diiodine tetroxide (IO2) (C2) by diffusion Monte Carlo on cohesion (with LDA's fixed nodes) -> E_coh (DMC) 2.24 eV per atom